Computed values

Q: What does transition-state theory on HSE06-D3(BJ)//r2SCAN+rVV10 give for the reaction SiH4(g) → SiH3* + H* (dissociative adsorption) at the two atoms of one dimer (bare Si and bare Si) on clean Si(001)-2×1 at an in-plane strain of +3.0% (periodic surface cell, 2.51 nm²) (remark: r2SCAN+rVV10 missed its lab check on barriers)?
A: The log10 r (r in s⁻¹ per free site), from the gas phase at 1 Torr and 400 °C is 4.5, the log10 r (r in s⁻¹ per free site), from the gas phase at 1 Torr and 600 °C is 4.2, the log10 r (r in s⁻¹ per free site), from the gas phase at 1 Torr and 800 °C is 4.0, the log10 r (r in s⁻¹ per free site), from the gas phase at 1 Torr and 1000 °C is 3.9, the lg(k/s⁻¹), adsorbed state → TS, at 400 °C is 10.8 and the lg(k/s⁻¹), adsorbed state → TS, at 600 °C is 11.0.

Task: estimate the transition-state theory on RPBE//r2SCAN+rVV10 result for the reaction O-H* + MoOCl4 → O-MoCl4(OH)* (addition across a double bond) on α-cristobalite SiO2(101) with 4.9 single silanols per nm² (1.63 nm² cell) (remark: not checked against measurements; a higher saddle may lie on the way).
Answer: log10 r (r in s⁻¹ per free site), from the gas phase at 1 Torr and 100 °C -21.2, log10 r (r in s⁻¹ per free site), from the gas phase at 1 Torr and 200 °C -16.7, log10 r (r in s⁻¹ per free site), from the gas phase at 1 Torr and 300 °C -13.8 and log10 r (r in s⁻¹ per free site), from the gas phase at 1 Torr and 400 °C -11.7